H on S's site in free-standing monolayer 2H-MoS2
functional: DFT-HSE06
remark: such values missed their lab check
E(+/0) - E_VBM: 0.66 eV
E_CBM - E(+/0): 1.56 eV
vacuum-referenced (+1/0) charge transition level: -5.71 eV
E(0/-) - E_VBM: 1.62 eV
E_CBM - E(0/-): 0.60 eV
vacuum-referenced (0/-1) charge transition level: -4.75 eV

YAl3N4 (Cm), interstitial C, an ordered alloy
functional: DD-RSH-CAM
remark: a lower state may be missing; this method missed its lab check
E(4+/2+) - E_VBM: 1.37 eV
E_CBM - E(4+/2+): 2.90 eV
E(2+/+) - E_VBM: 2.13 eV
E_CBM - E(2+/+): 2.13 eV
E(-/2-) - E_VBM: 3.56 eV
E_CBM - E(-/2-): 0.71 eV

wurtzite GaN, Ga-on-N antisite (Ga_N), overall spin moment 1 μB when the defect charge is +3, 2 μB when it is +2, metastable arrangement when it is +2
functional: DD-r²SCAN
remark: one charge is never the lowest (negative U)
E(3+/2+) - E_VBM: 1.17 eV
E_CBM - E(3+/2+): 2.52 eV

interstitial Co inside the layer in free-standing monolayer 2H-WSe2
functional: dielectric-dependent range-separated hybrid r²SCAN
remark: the same atoms are lower as another defect; such values missed their lab check
E(+/0) - E_VBM: 0.24 eV
E_CBM - E(+/0): 2.34 eV
vacuum-referenced (+1/0) charge transition level: -5.53 eV
E(0/-) - E_VBM: 1.62 eV
E_CBM - E(0/-): 0.95 eV
vacuum-referenced (0/-1) charge transition level: -4.14 eV

o-HfO2 (No. 29), Sr substitutional on Hf (Sr_Hf), most stable geometry for each charge state
functional: DFT-r2SCAN
remark: not checked against measurements
E(0/2-) - E_VBM: 0.36 eV
∂(ε(0/-2) − E_VBM)/∂P: 1 meV/GPa
pressure coefficient of the energy separation from the (0/-2) level up to the CBM: 10 meV/GPa

cubic O3Y2 (No. 206), As substitutional on Y (As_Y), at the 8a Wyckoff position with 6 O nearest neighbours, average distance 2.28 Å
functional: DD-RSH-CAM
remark: the host's gap may be too wide
E(2+/0) - E_VBM: 3.48 eV
E_CBM - E(2+/0): 3.60 eV
E(0/2-) - E_VBM: 5.59 eV
E_CBM - E(0/2-): 1.49 eV

α-N4Si3, Ta interstitial (Ta_i)
functional: DD-RSH-CAM
remark: a lower state may be missing; spin-orbit coupling matters here, and is left out; less sure for a partly filled d or f shell; an unsure finite-size correction; the carriers may be the host's own; a charge may not be stable; this method missed its lab check
E(3-/5-) - E_VBM: 6.74 eV
E_CBM - E(3-/5-): 0.51 eV

Se adsorbed on free-standing monolayer 1T-SnSe2
functional: rev-vdW-DF2
remark: such values missed their lab check
E(2+/0) - E_VBM: -0.05 eV
E_CBM - E(2+/0): 0.77 eV
vacuum-referenced (+2/0) charge transition level: -6.23 eV

HfZrO4 (Cmmm), Cr on Hf's site
functional: DD-RSH-CAM
remark: less sure for a partly filled d or f shell; this method missed its lab check
E(2+/-) - E_VBM: 1.48 eV
E_CBM - E(2+/-): 4.97 eV
E(-/2-) - E_VBM: 4.94 eV
E_CBM - E(-/2-): 1.51 eV

GaInO4Zn (No. 10), oxygen divacancy (V_O–V_O), cation-ordered cell, pair of O sites: 1 Ga + 3 In neighbours, average bond length 2.15 Å, and 1 Ga + 3 In neighbours, average bond length 2.15 Å, M = 1 μB at charge +3, M = 0 μB at charge +2
functional: HISS
remark: one charge is never the lowest (negative U); an unsure charge correction; this method missed its lab check
E(3+/2+) - E_VBM: 2.07 eV
E_CBM - E(3+/2+): 1.98 eV

ZrO2 (Pca21), K on Zr's site
functional: r²SCAN with HSE06 band edges
remark: the host's gap may be too narrow; the carriers probably lie mostly on the host's atoms
E(0/-) - E_VBM: 1.12 eV
E_CBM - E(0/-): 4.38 eV

3C-SiC (F-43m), Bi on Si's site
functional: HSE06 + a hydrogenic model with r²SCAN's band mass
remark: spin-orbit coupling matters here, and is left out; this method missed its lab check
E(+/0) - E_VBM: 2.19 eV
E_CBM - E(+/0): 0.04 eV

h-BN (P63/mmc), Y on B's site
functional: r²SCAN+rVV10 with HSE06 band edges
remark: may be too deep; less sure for a partly filled d or f shell; the host's gap may be too narrow
E(0/-) - E_VBM: 5.03 eV
E_CBM - E(0/-): 0.49 eV

interstitial Mo in amorphous Al2O3, ground-state site in each structural model, averaged over models
functional: r²SCAN+rVV10 on r²SCAN geometries
remark: not checked against measurements; a learned potential made the glass
E(4+/3+) - E_VBM: 1.11 eV
E(3+/2+) - E_VBM: 2.67 eV
E(2+/+) - E_VBM: 3.22 eV
E(+/0) - E_VBM: 3.26 eV

α-O2Te (No. 92), S substitutional on O (S_O)
functional: DFT-HSE06
remark: the host's gap may be too narrow
E(4+/0) - E_VBM: 1.41 eV
E_CBM - E(4+/0): 2.79 eV
E(0/2-) - E_VBM: 3.27 eV
E_CBM - E(0/2-): 0.94 eV

Mg on Mo's site in free-standing monolayer 2H-MoTe2
functional: dielectric-dependent range-separated hybrid r²SCAN
remark: such values missed their lab check
E(+/0) - E_VBM: 0.18 eV
E_CBM - E(+/0): 1.72 eV
vacuum-referenced (+1/0) charge transition level: -5.22 eV
E(0/-) - E_VBM: 0.83 eV
E_CBM - E(0/-): 1.07 eV
vacuum-referenced (0/-1) charge transition level: -4.57 eV

extra Na atom in organosilicate glass (SiCOH) with one methyl group to three Si, ground-state site in each structural model, averaged over models
functional: r²SCAN+rVV10 on r²SCAN geometries
remark: not checked against measurements; the glass is a bond-switching model
E(+/0) - E_VBM: 5.36 eV

Al-for-S substitution in a freestanding 2H-phase WS2 monolayer
functional: DFT-HSE06
remark: such values missed their lab check
E(+/0) - E_VBM: 0.51 eV
E_CBM - E(+/0): 1.85 eV
vacuum-referenced (+1/0) charge transition level: -5.60 eV
E(0/-) - E_VBM: 1.63 eV
E_CBM - E(0/-): 0.73 eV
vacuum-referenced (0/-1) charge transition level: -4.48 eV

wurtzite AlN (P63mc), B on Al's site, net spin 1 μB at charge +1 and 0 μB at charge 0
functional: DFT-r2SCAN
remark: this method missed its lab check
E(+/0) - E_VBM: 0.07 eV
E_CBM - E(+/0): 4.83 eV

InAl7N8 (Cm), interstitial As, an ordered alloy
functional: G0W0@r²SCAN + r²SCAN relaxation energies
remark: a lower state may be missing; not converged with the cell's size; the host's gap may be too narrow; not checked against measurements
E(0/-) - E_VBM: 3.32 eV

Si-I, Ta interstitial (Ta_i)
functional: DFT-HSE06
remark: a lower state may be missing; spin-orbit coupling matters here, and is left out; less sure for a partly filled d or f shell; a charge may not be stable; this method missed its lab check
E(2+/+) - E_VBM: 0.34 eV
E_CBM - E(2+/+): 0.80 eV
E(+/0) - E_VBM: 0.55 eV
E_CBM - E(+/0): 0.59 eV
experiment: Si (Fd-3m): defect level above the valence band 0.19 eV (single crystal, for Ta, double donor, interstitial Ta, DLTS), defect level below the conduction band 0.58 eV (for Ta, donor, probably interstitial), defect level below the conduction band 0.58 eV (for Ta, donor, interstitial)

diamond-cubic Ge (Fd-3m), Hf on Ge's site
functional: G0W0@r²SCAN + r²SCAN relaxation energies
remark: an unsure finite-size correction; spin-orbit coupling matters here, and is left out; less sure for a partly filled d or f shell; a charge may not be stable; not converged with the cell's size; not checked against measurements
E(0/-) - E_VBM: 0.85 eV

B-O5Ta2, Mo substitutional on Ta (Mo_Ta)
functional: DFT-HSE06
remark: not converged with the cell's size; less sure for a partly filled d or f shell; a charge may not be stable; the host's gap is unsure
E(2-/3-) - E_VBM: 4.70 eV
E_CBM - E(2-/3-): 0.06 eV

S on Mo's site in free-standing monolayer MoSSe (Janus 2H)
functional: r²SCAN+rVV10
remark: such values missed their lab check
E(+/0) - E_VBM: 0.05 eV
E_CBM - E(+/0): 1.62 eV
vacuum-referenced (+1/0) charge transition level: -5.83 eV
E(0/-) - E_VBM: 1.25 eV
E_CBM - E(0/-): 0.42 eV
vacuum-referenced (0/-1) charge transition level: -4.63 eV

interstitial C inside the layer in free-standing monolayer 1T-SnS2
functional: DFT-HSE06
remark: the same atoms are lower as another defect; a charge is only barely stable; such values missed their lab check
E(-/2-) - E_VBM: 2.92 eV
E_CBM - E(-/2-): -0.40 eV
vacuum-referenced (-1/-2) charge transition level: -4.52 eV

β-Ga2O3 (No. 12), Br substitutional on O (Br_O), at the 4i position with 3 Ga nearest neighbours at 1.91 Å on average
functional: DD-RSH-CAM + a hydrogenic model with r²SCAN's band mass
remark: the host's gap may be too wide; this method missed its lab check
E(+/0) - E_VBM: 5.71 eV
E_CBM - E(+/0): 0.03 eV

extra Mo atom in organosilicate glass (SiCOH) with one methyl group to three Si, ground-state site in each structural model, averaged over models
functional: HSE06 on r²SCAN geometries
remark: not checked against measurements; the glass is a bond-switching model
E(2+/+) - E_VBM: 2.75 eV
E(+/0) - E_VBM: 4.36 eV

low quartz (O2Si), Pb substitutional on Si (Pb_Si)
functional: r²SCAN with HSE06 band edges + a polaron self-interaction correction
remark: spin-orbit coupling matters here, and is left out; the host's gap may be too narrow
E(+/0) - E_VBM: 1.21 eV
E_CBM - E(+/0): 6.58 eV

alpha-quartz GeO2 (P3121), Mo on Ge's site
functional: DD-RSH-CAM
remark: less sure for a partly filled d or f shell; the host's gap may be too wide
E(2+/+) - E_VBM: 3.93 eV
E_CBM - E(2+/+): 4.74 eV
E(+/0) - E_VBM: 5.18 eV
E_CBM - E(+/0): 3.49 eV

ferroelectric LiNbO3 (No. 161), Si interstitial (Si_i)
functional: DFT-HSE06
remark: a lower state may be missing; the guest may have taken a host atom's site; the host's gap is unsure; this method missed its lab check
E(4+/2+) - E_VBM: 4.13 eV
E_CBM - E(4+/2+): 1.10 eV

hafnon (HfO4Si), Hf-site vacancy (V_Hf), total spin moment of 0 μB in the 0 charge state and 1 μB in the -1 charge state
functional: DD-r²SCAN
remark: one charge is never the lowest (negative U)
E(0/-) - E_VBM: 2.39 eV
E_CBM - E(0/-): 6.20 eV

Cu_In in free-standing monolayer InSe
functional: rev-vdW-DF2
remark: such values missed their lab check
E(2+/+) - E_VBM: -0.73 eV
E_CBM - E(2+/+): 2.19 eV
vacuum-referenced (+2/+1) charge transition level: -6.88 eV
E(+/0) - E_VBM: -0.09 eV
E_CBM - E(+/0): 1.55 eV
vacuum-referenced (+1/0) charge transition level: -6.25 eV